trigonal Be2BiBr (space group P3m1) by r2SCAN+D4 → volume 25.1 Å³ per atom
triclinic H3NaOW (space group P-1) by PBEsol → calculated band gap 0.00 eV
alpha-cristobalite silica (space group P41212) by PBE (remark: doubtful: it includes the strain energy of another functional's geometry) → formation energy -2.73 eV per atom [lab value: formation enthalpy = -909.5 kJ/mol, or -3.142 eV/atom (α-cristobalite, 298 K)]
hexagonal AlBaGe (space group P-6m2) by PBE+D3(BJ) → density of states within about 0.2 eV of the Fermi level 0.540 states/eV per atom, mean Fermi velocity 4.502 10⁵ m/s